Simulation summary

[r²SCAN] KMnIrAs2 (space group I-4m2): theoretical band-gap energy (incl. SOC) = 0.00 eV
[r2SCAN+rVV10] Ca3 Cl8 K2 (space group #12): electron effective mass along b = 0.46 m_0, electron mass 10° off the c-axis = 0.60 m_0, me* at 10° from the (100) plane normal = 0.66 m_0
[r²SCAN] HfZr9Zn2 (space group P4/mmm): ε2^inter(3 eV) = 14, ε2^inter(5 eV) = 6.5
[r2SCAN+rVV10] Cu(C3H4O3N)2·2H2O (space group P-1): bulk elastic modulus = 20 GPa
[r²SCAN] Al1 Y1 (space group #63): ⟨q_Bader⟩(Y) = 1.51 e, ⟨q_Bader⟩(Al) = -1.51 e
[r²SCAN] Er1 Zn2 (space group #74) (remark: metallic, and in good metals electrons carry most of the heat): electron thermal conductivity ke at 300 K (WF law) = 26 W m⁻¹ K⁻¹, bulk-to-shear modulus ratio = 1.58, speed of sound (longitudinal) = 4.06 km/s, transverse sound velocity = 2.38 km/s, average sound velocity = 2.64 km/s, Debye temperature TD = 294 K, amorphous limit of the lattice thermal conductivity = 0.69 W m⁻¹ K⁻¹
[r2SCAN shifted to the HSE06 gap] Cu1 Gd2 O12 Se4 (space group #14): static index of refraction (electronic only) = 1.86, high-frequency dielectric constant = 3.48, index of refraction n for 589 nm light = 1.90, optical anisotropy Δn in the long-wavelength limit = 0.067, 589 nm birefringence = 0.073, Abbe value = 38
[r²SCAN] Bi2 Li2 Na1 Y1 (space group #164): nearest-neighbour bond length d(Li–Bi) = 2.82 Å, nearest-neighbour bond length d(Na–Li) = 3.00 Å, nearest-neighbour bond length d(Y–Bi) = 3.26 Å
[r2SCAN shifted to the HSE06 gap] Ba1 F5 In1 (space group #14): index of refraction at 589 nm for light polarized perpendicular to the ab-plane = 1.50, index of refraction along b at a wavelength of 589 nm = 1.50, refractive index at 589 nm for light polarized along a = 1.52
[r²SCAN] tau-Hf2Co21B6: DOS at EF = 0.95 per eV per atom
[r2SCAN+rVV10] Cs2 Mn1 S4 Si1 (space group #70): nearest-neighbour bond length d(Si–S) = 2.14 Å, nearest-neighbour bond length d(Mn–S) = 2.39 Å, nearest-neighbour bond length d(Cs–S) = 3.52 Å
[HSE] Fe1 Np1 O5 Sr1 (space group #15): theoretical Eg (direct) = 2.05 eV
[r2SCAN+U+rVV10] NiCl2F2 (space group P4/mbm): nearest-neighbour bond length d(Ni–F) = 1.94 Å, nearest-neighbour Cl–Cl distance = 1.99 Å
[r2SCAN+U] F6 V1 Zn1 (space group #2): elastic tensor component C44 = 45.3 GPa, elastic tensor component C55 = 28.2 GPa, elastic tensor component C66 = 25.7 GPa, elastic tensor component C14 = -19.3 GPa, elastic tensor component C15 = 3.7 GPa, elastic tensor component C16 = -5.3 GPa
[r²SCAN] Al1 Si1 Tm1 (space group #63): unscreened intraband plasma energy = 4.46 eV, minimum unscreened plasma energy over polarizations = 3.30 eV, lowest plasmon frequency = 15.97 eV, solar absorptance of an opaque sample = 45 %, T_vis of a 10 nm film = 21 %, spectral width of the indefinite-permittivity range = 0.00 eV
[r2SCAN+U] Cl5 K1 Pu1 (space group #15): magnitude of the spin contribution to the plutonium magnetic moment in the presence of SOC = 3.65 μB, net spin moment with SOC = 3.85 μB per formula unit